single Co adatom on one layer of pseudomorphic Ni on Ru(0001) / GGA-PBEsol (remark: not checked against measurements; it's partly embedded in the top layer; the added element's arrangement is assumed) / lowest hopping diffusion barrier 0.374 eV / Ea (exchange mechanism, adatom with surface atom) 0.422 eV
a single W adatom on one layer of pseudomorphic Pd on Mo(110) / GGA-PBEsol (remark: not checked against measurements; the adatom is metastable, as it's lower once it enters or rearranges the surface; the added element's arrangement is assumed) / lowest hopping diffusion barrier 1.059 eV / Ea (exchange mechanism, adatom with surface atom) 0.205 eV
a single Mo adatom on Cu(111) with Au in a quarter of its top layer / GGA-PBEsol (remark: not checked against measurements; the added element's arrangement is assumed) / lowest hopping diffusion barrier 0.193 eV / Ea (exchange mechanism, adatom with surface atom) 0.884 eV
single Mo adatom on one layer of pseudomorphic Ru on Ta(110) / GGA-PBEsol (remark: not checked against measurements; the adatom is metastable, as it's lower once it enters or rearranges the surface; it may sink or react before it hops; the clean slab's structure differs between functionals; the added element's arrangement is assumed) / lowest hopping diffusion barrier 0.548 eV
single Cu adatom on W(110) with 0.25 ML Si substituted into the top layer / r2SCAN+rVV10 (remark: not checked against measurements; the added element's arrangement is assumed) / lowest hopping diffusion barrier 0.455 eV / Ea (exchange mechanism, adatom with surface atom) 0.535 eV
a single Co adatom on Co(0001) with a quarter monolayer of I / RPBE (remark: not checked against measurements; the added element's arrangement is assumed) / lowest hopping diffusion barrier 0.330 eV